| Crystal | Space group | System | Method | Strain perpendicular to the (10$\bar{1}$0) plane [%] |
|---|---|---|---|---|
| rhombohedral AlBNAs | R3m | under biaxial strain of +0.8% in the (10$\bar{1}$0) plane | r2SCAN | -0.279 |